Sr₄N₂BrI in R3̄m by r²SCAN → volume per atom 26 Å^3/atom
Ca₂HfZrSbP₃ in Pm, +1% (001) biaxial strain by vdW-DF3-opt2 → calculated energy band gap 0.0 eV
L12 Pt₃Ti by RPA@r2SCAN → formation energy from the elements -0.9 eV per atom
MoRuP in P-62m by GGA-PBEsol → volume per atom 13 Å^3/atom